Calculated properties

4H-silicon carbide, Re at the Si position (Re_Si), 4H polytype, charge +2, spin 1/2, on the quasi-cubic site of Si, about C1 symmetry, nucleus: C with 3 Si at 1.92 to 1.96 Å and 1 Re at 1.95 Å, 1.95 Å from the atom with the most spin
functional: HSE06
smallest-magnitude principal value of the ¹³C hyperfine tensor: -8.42 MHz
middle principal component of the carbon-13 HFC tensor (ordered by magnitude): -17.2 MHz
¹³C hyperfine tensor eigenvalue with the largest absolute value: -21.3 MHz
core contribution to A_iso(¹³C): -0.04 MHz

C (space group Fd-3m), B on C's site next to interstitial C, charge 0, spin 1/2, about Cs symmetry, nucleus: C with 3 C at 1.25 to 1.44 Å and 1 B at 1.89 Å, part of the defect, 1.25 Å from the atom with the most spin
functional: HSE06
smallest-magnitude principal value of the ¹³C hyperfine tensor: -26.7 MHz
middle principal component of the carbon-13 HFC tensor (ordered by magnitude): -30.5 MHz
¹³C hyperfine tensor eigenvalue with the largest absolute value: -46.5 MHz
core contribution to A_iso(¹³C): 6.79 MHz